Computed values

| Formula | Space group | Case | Theory | Enthalpy relative to the R-3c phase [meV per atom] |
|---|---|---|---|---|
| lithium metaniobate | No. 9 | P = 12 GPa | MACE-MPA-0 (machine-learned potential) | -44.18 |
| lanthanum lutetium oxide | No. 194 | P = 4 GPa | PBEsol+D3 | 32.72 |
| yttrium sesquioxide | No. 160 | P = 2 GPa | SevenNet-0 (machine-learned potential) | 77.93 |